## LaHfIr2 intermetallic in P4/mmm, #123
HSE06 hybrid DFT results
DOS within ~0.2 eV of EF: 0.654 states/eV per atom
Fermi velocity averaged over the Fermi surface: 4.230 10⁵ m/s
shear modulus (VRH average): 58.76 GPa
Hill Young's modulus EH: 156.1 GPa
elastic stiffness constant C11: 226.0 GPa
elastic stiffness constant C12: 91.30 GPa

## PtGe (platinum monogermanide) in P4/nmm, #129
r2SCAN meta-GGA results
DOS within ~0.2 eV of EF: 0.147 states/eV per atom
direction-averaged Drude plasma frequency: 4.678 eV
bare in-plane plasma frequency ωp,ab: 4.674 eV
ωp ∥ c: 4.685 eV
(ρλ)_avg over directions: 23.35 10⁻¹⁶ Ω m²
basal-plane ρλ: 23.86 10⁻¹⁶ Ω m²